Simulation summary

crystal & symmetry & system & theory & result \\
\hline
Al2Ba2InS8V & P-42m & on the lattice of Sr2VInAl2S8 & HSE06 & arithmetic mean of the Voigt and Reuss shear moduli 19.12 GPa; modulus of elasticity (Hill average) 50.40 GPa; stiffness matrix element C11 77.11 GPa; stiffness matrix element C12 24.83 GPa; stiffness matrix element C13 26.09 GPa; stiffness matrix element C33 113.8 GPa \\
BaAu3Cu2 & P6/mmm & - & MACE-MPA-0 (machine-learned potential) & arithmetic mean of the Voigt and Reuss shear moduli 23.44 GPa; modulus of elasticity (Hill average) 63.19 GPa; stiffness matrix element C11 84.86 GPa; stiffness matrix element C12 50.47 GPa; stiffness matrix element C13 62.16 GPa; stiffness matrix element C33 123.5 GPa \\
Mg5Pt3 intermetallic & Cmmm & - & PET-MAD-S 1.6 (machine-learned potential) & arithmetic mean of the Voigt and Reuss shear moduli 34.68 GPa; modulus of elasticity (Hill average) 92.02 GPa; Poisson's ratio (Hill) 0.327; speed of sound (longitudinal, polycrystalline) 3.891 km/s; isotropic aggregate VS 1.974 km/s; Debye temperature from elastic constants 258.8 K \\
MgTiIrAl intermetallic & F-43m & - & LDA & arithmetic mean of the Voigt and Reuss shear moduli 79.58 GPa; modulus of elasticity (Hill average) 206.4 GPa; stiffness matrix element C11 220.5 GPa; stiffness matrix element C12 143.6 GPa; stiffness matrix element C44 129.0 GPa \\